First-principles data

We ran r²SCAN on 4H-SiC (P63mc) with a substitutional Be concentration of 3.0×10²¹/cm³ (6.25% of Si lattice sites) (periodic array of neutral dopants, site beside 4 C (hexagonal), at the undoped r2SCAN lattice, a competing form, moved to the site beside 4 C (quasi-cubic), site symmetry 3m) (remark: not checked against measurements) and found that its total-energy difference from the preferred dopant configuration with site point group 3m is 0.06 eV, its interatomic distance from Be averaged over its first nearest neighbors (1NN) is 1.918 Å, its smallest first-neighbour distance around beryllium is 1.804 Å, its longest Be nearest-neighbor bond length is 1.956 Å and its Be off-centering distance is 0.10 Å.